First-principles data

Within B3LYP-D4/C-PCM, the first transition state in the aqueous cleavage of the Si-O bond of Si(OH)3-OH by NH3 (3 further explicit waters, etchant at 1 mol/L, associative path; at this point: Si-N forms) is found to have an angle between the incoming and leaving groups at the reaction center of 77 °.